Computed values

Task: estimate the ωB97M(2) with measured sublimation enthalpies result for the reaction Cu(P(CH3)3)Cp(g) + 17/2 H2O2(g) → Cu(s) + P(CH3)3(g) + CO2(g) + 4 CO(g) + 11 H2O(g) (remark: the same calculation in ωB97M-V missed its lab check).
Answer: ΔH(298 K) of reaction -25.42 eV

Q: What does ωB97M-V with measured sublimation enthalpies give for PtF6(g) + 3/2 CH3OH(g) → Pt(s) + 3/2 CO(g) + 6 HF(g) (remark: this method missed its lab check)?
A: The ΔH(298 K) of reaction is -9.72 eV.